Calculated properties

At the r²SCAN+rVV10 level, a zinc-blende AgI(211) slab shows a surface energy γ of 0.23 J m-2.
At the r2SCAN level, the (211) surface of OF2 (Aea2) shows a surface energy γ of 0.03 J m-2.
According to r2SCAN, a GaNiMg₂(221) slab (F4̄3m, cubic) (no spin) has a surface energy γ of 0.78 J m-2.
At the r2SCAN level, a ZnHg₂Cu₄(101̄1) slab (R3̄, rhombohedral) shows a surface energy γ of 0.93 J m-2.
At the r2SCAN level, a 4H-Ge(101̄3) slab shows a surface energy γ of 1.17 J m-2. When Ge (Fd-3m) is measured, the surface energy is 1.06 J/m² ({111} implied).
According to r2SCAN, the (100) surface of ZnGa2SnP4 (I-4) has a surface energy γ of 1.05 J m-2.
According to r2SCAN, the (111) surface of Ba2C3 (I-43d) has a surface energy γ of 0.60 J m-2.
At the r2SCAN level, an ordered CsSn₀.₅Ge₀.₅(210) slab (P4̄2c, tetragonal) (remark: perhaps lowered by a distortion) shows a surface energy γ of 0.22 J m-2.